Simulation summary

## ZrN (zirconium(III) nitride) (Fm3̄m, cubic), silver atom occupying a nitrogen lattice site
optB86b-vdW on r2SCAN geometries results
remark: not checked against measurements
solution energy of Ag relative to bulk Ag and N₂: 8.08 eV

## an extra Ni atom in hydrogenated amorphous silicon nitride (SiN:H) with 20% H, charge +2, Fermi level at mid-gap, mean over cells' lowest sites
r2SCAN+rVV10 on r2SCAN geometries results
remark: not checked against measurements; the glass is a bond-switching model; the guest binds to a flaw of the glass in some cells
heat of solution relative to bulk Ni: 2.95 eV
solution energy relative to an isolated Ni atom: -1.90 eV

## additional tin atom in the amorphous Al₂O₃ matrix, +3 charge state, Fermi level at the middle of the gap, averaged over supercells using the most stable site in each
PBEsol on r2SCAN geometries results
remark: not checked against measurements; a learned potential made the glass
heat of solution relative to bulk Sn: 2.66 eV
solution energy relative to an isolated Sn atom: -0.91 eV

## CoSi₂ (cobalt disilicide) (Fm3̄m, cubic), titanium atom occupying a silicon lattice site
DFT (r2SCAN) results
remark: not checked against measurements
dissolution energy of Ti with elemental bulk Ti and Si as reference states: -0.12 eV

## vitreous Si₄O₅N₂, one triplet O2 molecule, lowest-energy solute site in one amorphous cell, centred 3.04 Å from the nearest atom of the solute-free host, minimum solute–host separation r(O–O) = 3.00 Å
r2SCAN+rVV10 results
remark: not checked against measurements; a learned potential made the glass; the search can miss sites where the gas takes an electron or reacts
solution energy (relative to the free gas, negative if bound): -0.31 eV
zero-point energy (ZPE) contribution to the energy of solution: 0.02 eV

## NiSi (nickel monosilicide) (Pnma, orthorhombic), sodium atom occupying a silicon lattice site, chemical potentials bounded by the elemental phases or spontaneous vacancy formation, competing compounds not considered
RPBE on r2SCAN geometries results
remark: not checked against measurements
solution energy of Na under Ni-rich conditions, relative to bulk Na: 1.12 eV
solution energy of Na under Si-rich conditions, relative to bulk Na: 2.04 eV

## Ta₂AlC (P6₃/mmc, hexagonal), cobalt atom occupying a tantalum lattice site
DFT (r2SCAN) results
remark: not checked against measurements
dissolution energy of Co with elemental bulk Co and Ta as reference states: 2.27 eV

## Ti2N (P42/mnm), O trapped at a vacancy of N, O next to 6 Ti, including the vacancy's formation, O taken from H2O with release of H2, removed N referred to the pure element
PBEsol on rescaled r2SCAN geometries results
remark: not checked against measurements
dissolution energy neglecting zero-point vibrations: 1.25 eV
energy of dissolution (r2SCAN ZPVE included): 1.04 eV

## Mo₃Al (Pm3̄n, cubic), chlorine in an interstitial position, lowest-energy site, Cl coordinated by 3 Mo and 2 Al, Cl from HCl with H₂ as by-product
r2SCAN+rVV10 on rescaled r2SCAN geometries results
remark: not checked against measurements
dissolution energy neglecting zero-point vibrations: 7.26 eV
energy of dissolution (r2SCAN ZPVE included): 7.28 eV

## additional zirconium atom in the amorphous Ru₅₀Ta₅₀ matrix, inserted into the largest voids, then relaxed, average over sites
RPBE on r2SCAN geometries results
remark: not checked against measurements; a learned potential made the glass
heat of solution relative to bulk Zr: 0.36 eV

## TiN (titanium(III) nitride) (Fm3̄m, cubic), Cl at a vacancy trap on the Ti sublattice, Cl adjacent to 6 N and 4 Ti, including the cost of creating the Ti vacancy, relative to gas-phase Cl₂ and pure titanium
RPBE on rescaled r2SCAN geometries results
remark: not checked against measurements
dissolution energy neglecting zero-point vibrations: 8.79 eV
energy of dissolution (r2SCAN ZPVE included): 8.84 eV

## TiC (Fm-3m), Ni on C's site
PBEsol on r2SCAN geometries results
remark: not checked against measurements
E_sol(Ni), μ_Ni = E_bulk(Ni), μC = E(diamond): 3.46 eV

## Al₃Sc (scandium trialuminide) (Pm3̄m, cubic), titanium atom occupying an aluminum lattice site, chemical potentials bounded by the elemental phases or spontaneous vacancy formation, competing compounds not considered
DFT (r2SCAN) results
remark: not checked against measurements
solution energy of Ti under Al-rich conditions, relative to bulk Ti: 0.56 eV
solution energy of Ti under Sc-rich conditions, relative to bulk Ti: -0.09 eV

## Pd (palladium) (Fm3̄m, cubic), chlorine in an interstitial position, lowest-energy site, Cl coordinated by 6 Pd, relative to gas-phase Cl₂
PBEsol on rescaled r2SCAN geometries results
remark: not checked against measurements; run without spin, though r2SCAN would give the crystal moments
dissolution energy neglecting zero-point vibrations: 3.32 eV
energy of dissolution (r2SCAN ZPVE included): 3.36 eV

## amorphous SiOCN with 11 at.% H (Si₄₀O₄₀N₁₈C₁₀H₁₄ model), one NO molecule, lowest-energy interstitial site of one cell, centre 2.84 Å from the nearest pristine host atom, shortest contact with the host O···H 2.57 Å
rev-vdW-DF2 on r2SCAN+rVV10 geometries results
remark: not checked against measurements; the glass is a bond-switching model; the search can miss sites where the gas takes an electron or reacts
solution energy (relative to the free gas, negative if bound): -0.33 eV

## additional nickel atom in the amorphous Ni₆₀Nb₄₀ matrix, inserted into the largest voids, then relaxed, average over sites
DFT (r2SCAN) results
remark: not checked against measurements; a learned potential made the glass
heat of solution relative to bulk Ni: 0.12 eV

## amorphous SiO₂ (densified), one triplet O2 molecule, lowest-energy solute site in one amorphous cell, centred 2.47 Å from the nearest atom of the solute-free host, minimum solute–host separation r(O–O) = 2.65 Å
r2SCAN on r2SCAN+rVV10 geometries results
remark: not checked against measurements; the glass is a bond-switching model; the search can miss sites where the gas takes an electron or reacts
solution energy (relative to the free gas, negative if bound): 0.33 eV

## NiAl (nickel monoaluminide) (Pm3̄m, cubic), C at a vacancy trap on the Ni sublattice, C uptake from CH₄ with H₂ evolution, at a site bordered by 1 Ni and 4 Al, counting the cost of creating the vacancy by moving one Ni to its elemental phase
r2SCAN+rVV10 on rescaled r2SCAN geometries results
remark: not checked against measurements
dissolution energy neglecting zero-point vibrations: 5.04 eV
energy of dissolution (r2SCAN ZPVE included): 4.48 eV

## WSi2 (I4/mmm), interstitial Ta
optB86b-vdW on r2SCAN geometries results
remark: not checked against measurements; may not be converged with the cell's size; it pushes an atom of W off its site
heat of solution of Ta from bulk tantalum: 7.58 eV

## CuAl₂ (copper dialuminide) (I4/mcm, tetragonal), magnesium atom occupying an aluminum lattice site, chemical potentials bounded by the elemental phases or spontaneous vacancy formation, competing compounds not considered
DFT (r2SCAN) results
remark: not checked against measurements
solution energy of Mg under Cu-rich conditions, relative to bulk Mg: -0.09 eV
solution energy of Mg under Al-rich conditions, relative to bulk Mg: 0.15 eV

## RhSi (Pnma), O trapped at a vacancy of Rh, O next to 3 Si, including the vacancy's formation, O taken from O2 gas, removed Rh referred to the pure element
PBEsol on rescaled r2SCAN geometries results
remark: not checked against measurements
dissolution energy neglecting zero-point vibrations: 0.17 eV
energy of dissolution (r2SCAN ZPVE included): 0.22 eV

## Mo₂N (dimolybdenum nitride) (I4₁/amd, tetragonal), cobalt atom occupying a molybdenum lattice site, chemical potentials bounded by the elemental phases or spontaneous vacancy formation, competing compounds not considered
optB86b-vdW on r2SCAN geometries results
remark: not checked against measurements; the host's order may not be its lowest; the perfect host can distort, which makes this less sure; may not be converged with the cell's size
solution energy of Co under Mo-rich conditions, relative to bulk Co: 0.25 eV
solution energy of Co under N-rich conditions, relative to bulk Co: 0.00 eV

## additional gold atom in the amorphous TaN matrix, inserted into the largest voids, then relaxed, average over sites
DFT (r2SCAN) results
remark: not checked against measurements; a learned potential made the glass
heat of solution relative to bulk Au: 0.84 eV

## MoC (molybdenum monocarbide) (P6̄m2, hexagonal), aluminum in an interstitial position
RPBE on r2SCAN geometries results
remark: not checked against measurements
heat of solution of Al from bulk aluminum: 5.58 eV

## P-doped amorphous SiO2 (PSG) with eight Si atoms for every P atom (simulation cell Si₃₂P₄O₇₄), one CO2 molecule, lowest-energy interstitial site of one cell, centre 2.78 Å from the nearest pristine host atom, shortest contact with the host C···O 2.82 Å
r2SCAN on r2SCAN+rVV10 geometries results
remark: not checked against measurements; the glass is a bond-switching model
solution energy (relative to the free gas, negative if bound): -0.18 eV

## Ti₂CN (I4₁/amd, tetragonal), cobalt in an interstitial position, alloy with an ordered atomic arrangement
DFT (r2SCAN) results
remark: not checked against measurements
heat of solution of Co from bulk cobalt: 5.56 eV

## HfN (hafnium(III) nitride) (Fm3̄m, cubic), lithium in an interstitial position
DFT (r2SCAN) results
remark: not checked against measurements
heat of solution of Li from bulk lithium: 4.66 eV

## extra Mg atom in ordinary-density amorphous SiO₂ built by bond switching, q = 0, average of the lowest-energy sites of the cells
DD-PBE0 on r2SCAN geometries results
remark: not checked against measurements; the glass is a bond-switching model
solution energy relative to an isolated Mg atom: -0.74 eV

## Nb₄N₃ (I4/mmm, tetragonal), aluminum atom occupying a niobium lattice site, most stable of the symmetry-inequivalent sites
DFT (r2SCAN) results
remark: not checked against measurements
dissolution energy of Al with elemental bulk Al and Nb as reference states: 0.86 eV

## TiSi₂ (titanium disilicide) (Cmcm, orthorhombic), F at a vacancy trap on the Ti sublattice, F next to 1 Si, host Si displaced off the lattice sites, including the vacancy's formation, F taken from HF with release of H2, removed Ti referred to the pure element
r2SCAN+rVV10 on rescaled r2SCAN geometries results
remark: not checked against measurements
dissolution energy neglecting zero-point vibrations: 4.30 eV
energy of dissolution (r2SCAN ZPVE included): 4.25 eV

## TiAl₃ (titanium trialuminide) (I4/mmm, tetragonal), ruthenium atom occupying a titanium lattice site, chemical potentials bounded by the elemental phases or spontaneous vacancy formation, competing compounds not considered
RPBE on r2SCAN geometries results
remark: not checked against measurements
solution energy of Ru under Ti-rich conditions, relative to bulk Ru: 0.08 eV
solution energy of Ru under Al-rich conditions, relative to bulk Ru: -1.47 eV

## extra Cu atom in amorphous sp²-bonded BN, -1 charge state, Fermi level at the middle of the gap, averaged over supercells using the most stable site in each
DFT (r2SCAN) results
remark: not checked against measurements; the glass is a bond-switching model; the glass settled further in some cells
heat of solution relative to bulk Cu: 1.68 eV
solution energy relative to an isolated Cu atom: -2.22 eV